Simulation summary

## NbN in P-6m2, Au migration by the vacancy mechanism, on Nb's site, paired with a vacancy of Nb, rich limits set by the pure elements or spontaneous vacancies, ignoring other compounds
DFT (r2SCAN) results
remark: this method missed its lab check; diffusion in real samples may be far faster
E_a for diffusion, equilibrium c_v, Nb-rich: 5.90 eV
E_a for diffusion, equilibrium c_v, N-rich: 3.24 eV

## titanium monosilicide (TiSi) in Pnma, Ni diffusion via vacancies, Ti-site substitution plus Ti vacancy, b < c < a cell convention, element-rich limits at the elemental phases or spontaneous vacancy onset, ignoring other compounds
RPBE on r²SCAN geometries results
remark: the same calculation in r2SCAN missed its lab check; diffusion in real samples may be far faster
E_a for diffusion, equilibrium c_v, Ti-rich: 5.77 eV
E_a for diffusion, equilibrium c_v, Si-rich: 4.29 eV

## AlOs in Pm-3m, Zr diffusion via vacancies, at an Al lattice site with a paired Al vacancy, rich limits bounded by the pure elements or by spontaneously forming vacancies, no competing compounds included
optB86b-vdW on r²SCAN geometries results
remark: the same calculation in r2SCAN missed its lab check; an upper bound; diffusion in real samples may be far faster
E_a for diffusion, equilibrium c_v, Os-rich: 5.86 eV
E_a for diffusion, equilibrium c_v, Al-rich: 6.60 eV